Q: What does DFT-HSE06 give for PtSbSe (P3m1, #156)?
A: The DOS within ~0.2 eV of EF is 0.340 states/eV per atom and the average vF is 8.245 10⁵ m/s.

Q: What does DFT-HSE06 give for Ag substituting for Rh in NbRh (P4/mmm) (1 in 16) (remark: doubtful)?
A: The substitution energy is 1.66 eV.